Li2AgSn (No. 216), (110) slab, 7.0 Å film by GGA-PBEsol -> work function φ 4.0 eV
NbWMo (No. 42), (100) slab, 4.8 Å film by GGA-PBEsol -> work function φ 4.0 eV
ZrWC2 (No. 187), (11-20) slab, 6.2 Å film by LDA -> work function φ 3.5 eV
Fe2PBr (No. 99), 2D sheet, 2 layers by PBE+rVV10L (remark: doubtful) -> work function φ 5.4 eV
CoCu (C2/m), (100) surface, 8.2 Å film by GGA-PBE -> work function φ 4.8 eV
NaCd (No. 59), (010) slab, 5.2 Å film by LDA -> work function φ 2.8 eV
CoNiCu (Imm2), (110) surface, 10.1 Å film by GGA-PBEsol -> work function φ 5.1 eV
GeBiAsSe4, 2D sheet by GGA-PBE (remark: doubtful) -> work function φ 4.9 eV
Ag3Sn (Pmmn), (100) surface, 4.8 Å film by GGA-PBEsol -> work function φ 4.4 eV
Heusler TiCo2Sn (No. 225), (110) slab, 4.2 Å film by GGA-PBE -> work function φ 3.9 eV
niobium phosphide (NbP) (No. 109), (110) slab, 7.0 Å film by GGA-PBEsol -> work function φ 4.0 eV
WGeSi (I4mm), (110) surface, 9.3 Å film by GGA-PBE -> work function φ 4.4 eV
Zn2In2S5 (No. 186), 2D sheet, 1 layer by LDA (remark: doubtful) -> work function φ 4.0 eV
TlGaGe2Te2 (R3m), sheet, 1 layer by PBE+D3(BJ) (remark: doubtful) -> work function φ 4.5 eV
Ru2B3 (P63/mmc), (10-10) surface, 5.0 Å film by GGA-PBEsol -> work function φ 5.2 eV
C49 zirconium disilicide, (001) slab, 5.5 Å film by GGA-PBE -> work function φ 4.3 eV [lab value: ZrSi2 (Cmcm): work function = 3.9 eV (approximate mid-value of reported values)]